MgLa2SiO6 (space group R-3) by DFT-PBEsol -> static dielectric constant 25.1
NaLiNb2O4 (space group P-3m1), 1 + 1 superlattice by DFT-PBEsol -> static dielectric constant 12.6
RbKAuP (space group P21/m) by DFT-r2SCAN (remark: doubtful) -> static dielectric constant 11.8
rock-salt BaO (space group Fm-3m), at 8 GPa by DFT-PBEsol -> static dielectric constant 51.7 [observed: BaO (Fm-3m) at ambient pressure: static permittivity 34 (at 248 and 333 K, 600 MHz)]
rock-salt SrO, (110)-plane biaxial strain: +1.2% by DFT-PBEsol -> static dielectric constant 20.7 [observed: unstrained SrO (Fm-3m): static permittivity 13]
RbHS (space group Cmcm), (001)-plane biaxial strain: -1% by r²SCAN+D3(BJ) -> static dielectric constant 5.5
HfTi3Sn2C6 (space group P3m1) by DFT-PBEsol (remark: doubtful) -> static dielectric constant 23.3
Ba2TeH2 (space group P-3m1), at 8 GPa by DFT-PBEsol -> static dielectric constant 10.0
SrInClBr2 (space group P21/m), -2.4% biaxial strain in the (001) plane by DFT-PBEsol -> static dielectric constant 11.9
M'-YTaO4, (010)-plane biaxial strain: -0.5% by DFT-PBEsol -> static dielectric constant 16.1
KAlGeO4 (space group I-4) by DFT-PBEsol -> static dielectric constant 5.9
KCaClBr2 (space group Cmcm) by DFT-PBEsol -> static dielectric constant 6.6